## SnCa2O4 [Pbam, no. 55]
an optimally tuned hybrid (PBE-based) results
tuned short-range Fock exchange fraction α: 25.1 %
Wannier function spread (tuning orbital): 1.05 Å²

## Mn4FeGa [Cm], elements: metals
r2SCAN meta-GGA results
energy cost of the most favourable interchange of two atoms of different species: 0.23 eV

## Ge3TeSe2(0001) surface [P-3m1, no. 164]
r2SCAN+rVV10 results
vacuum work function: 4.31 eV

## CaMn2F6 [P-31m]
r2SCAN meta-GGA results
E_form: -3.30 eV per atom

## Ca3Ag2Sn [Cmcm]
r2SCAN meta-GGA results
crystal density: 4.52 g/cm^3
energy relative to competing phases: 82 meV atom⁻¹
crystal binding energy relative to isolated atoms: 2.98 eV per atom
DOS at E_F: 0.30 per eV per atom

## pyrite-type PtP2 [Pa-3]
HSE06 hybrid DFT results
calculated minimum direct band gap: 2.12 eV

## Bi4Ge5IrO18 [Pm, no. 6]
r2SCAN meta-GGA results
net magnetic moment μ: 0.11 μB/atom

## Ti3Al [P63/mmc]
GGA-PBEsol results
calculated electronic band gap: 0.00 eV
experiment: band gap = 0 eV (metallic, no gap)

## FeSr2O4 [I4/mmm, no. 139]
r2SCAN meta-GGA results
volume: 13.0 Å³ per atom

## CuAg2AsO4 [P1, no. 1], Au replacing Ag
the study of a defect (r2SCAN, against HSE06's band edges) results
ΔH_f of the defect at E_F = E_VBM + E_g/2 in its most favorable growth limit: 1.29 eV

## AlSb3O6 [Cmc21]
HSE06 hybrid DFT results
calculated electronic band gap: 4.09 eV

## MoSb2Se [P21/c, no. 14]
r2SCAN meta-GGA results
bulk elastic modulus: 48 GPa

## Tb10Si3Sb3 [P-62m]
r2SCAN+rVV10 results
bulk elastic modulus: 76 GPa

## cubic Sc2O3, W replacing Sc
the study of a defect in HSE06 (with r2SCAN's lattice and size correction) results
donor level below the CBM (HSE06): 1.79 eV
defect acceptor ionization energy E_A − E_V calculated with HSE06: 5.48 eV
depth of the deepest CTL from the closest band edge (HSE06 hybrid functional): 2.49 eV

## AuY2S(111) surface [Cmcm, no. 63]
r2SCAN meta-GGA results
surface energy σ: 0.90 J/m^2

## Zn4Ir2Ac(310) surface [P42/mnm, no. 136]
r2SCAN meta-GGA results
vacuum work function: 3.69 eV

## SnYb [P4/mmm, no. 123]
r2SCAN meta-GGA results
net magnetic moment μ: 0.00 μB/atom

## Ga2Hf5C3 [R-3m, no. 166]
r2SCAN meta-GGA results
crystal density: 11.46 g/cm^3
energy relative to competing phases: 9 meV atom⁻¹
crystal binding energy relative to isolated atoms: 6.99 eV per atom
DOS at E_F: 0.23 per eV per atom

## Ga2Pt3Tm [P63/mmc, no. 194], neutral Ga-site vacancy
r2SCAN meta-GGA results
remark: 4f moments left out
M_tot(with vacancy) − M_tot(pristine): 0.00 μB

## Cu2SiS3 [Imm2, no. 44]
r2SCAN+rVV10 results
bulk elastic modulus: 93 GPa

## Ta8TiZn7O28 [P1, no. 1]
r2SCAN meta-GGA results
E_form: -2.61 eV per atom

## Pb3Au2Ca3 [P-62m, no. 189]
r2SCAN meta-GGA results
crystal density: 8.88 g/cm^3
energy relative to competing phases: 3 meV atom⁻¹
crystal binding energy relative to isolated atoms: 3.36 eV per atom
DOS at E_F: 0.46 per eV per atom

## Al2IrOs [Fm-3m, no. 225]
r2SCAN meta-GGA results
E_form: -0.79 eV per atom

## ZrCa2O4 [Pbca, no. 61]
HSE06 hybrid DFT results
calculated electronic band gap: 5.55 eV